compound & case & functional & remark & ¹¹⁵In NQCC (C_Q) [MHz] & EFG asymmetry parameter η \\
\hline
amorphous InGaZnO4 (cooled at 3 K/ps) & In atom (with a share of the trapped electrons; neighbours O at 2.09, 2.09 and 2.15 Å; nearest metal Ga at 2.62 Å; 3.93 Å from the defect) at interstitial H (charge -1; as a hydroxyl; nearest metals Ga at 2.2 Å, In at 2.5 Å, Zn at 2.6 Å, Ga at 2.7 Å and Ga at 2.8 Å) & HSE06 on r²SCAN geometries & such values missed their lab check, which had only other elements; a learned potential made the glass; it may ionize in a larger cell; metals trap two of the electrons, and in HSE06 such forms are almost never as stable as charge +1; includes a lasting rearrangement of the glass & -329 & 0.75 \\
amorphous InGaZnO_x (In/Ga/Zn molar ratio 4/2/3) & In atom (bonded to 6 O at 2.09 to 2.33 Å), defect-free, melt-quenched sample 3 & r2SCAN & such values missed their lab check, which had only other elements; a learned potential made the glass & 214 & 0.75 \\